When the (023) face of S₂Sc₄Te (Cmcm) is calculated with DFT (PBEsol), the work function Φ is 3.2 eV.

When Ag₄S₄Ti (I4̄2m) is calculated with HSE06 hybrid DFT, the calculated band-gap energy is 1.8 eV.

We ran r2SCAN meta-GGA on Sr5La5CuNi4O20 (P1) and found that its D_calc is 6.41 g/cm3, its decomposition energy ΔEd (compound minus competing phases) is -1 meV per atom, its crystal binding energy relative to isolated atoms is 5.71 eV per atom and its DOS(EF) is 0.03 per eV per atom.

We ran r2SCAN meta-GGA on Rh2AuSn4 (R-3m) and found that its mean atomic volume is 21 Å³ per atom.

We ran r²SCAN+rVV10 on In₈Sn₃Sr₃ (Cm) and found that its mean E_vac for a set of vacancies is 0.24 eV.

We ran HSEsol on ordered Hg₀.₂₅Cd₀.₇₅O (Pm3̄m) and found that its total magnetic moment per atom is 0.0 Bohr magnetons per atom.

We ran r2SCAN meta-GGA on CoSi₃₁Ti₁₆ (C2) and found that its formation enthalpy is -0.5 eV per atom.

When rocksalt calcium monotelluride (Fm3̄m) is calculated with r²SCAN+rVV10, the D_calc is 4.36 g/cm3 and the crystal binding energy relative to isolated atoms is 4.29 eV per atom. Experiment gives it a density of 4.33 g/cm³ (B1) and a cohesive energy of 662 kJ/mol (heats of formation).